crystal  space group  case  theory  remark  result
trigonal WMo3Se2Te6  P3m1  -  r2SCAN+rVV10  -  volume 24.3 Å^3/atom
hexagonal W3MoSe8  P-6m2  +1% uniaxial strain along [11-20]  DFT (LDA)  doubtful  effective mass of electrons 0.55 m_0